First-principles data

With DFT (r2SCAN), we obtain for a-In-Ga-Zn-O (In:Ga:Zn = 10:1:1) containing an O_i defect (charge -2, as an oxide ion, with O bonded to Zn at 2.04 Å, In at 2.16 Å, In at 2.30 Å, In at 2.40 Å) (remark: a learned potential made the glass) a highest harmonic wavenumber of the defect's atoms, with the host held of 438 cm-1 and a Bader charge of that O of -1.29 e.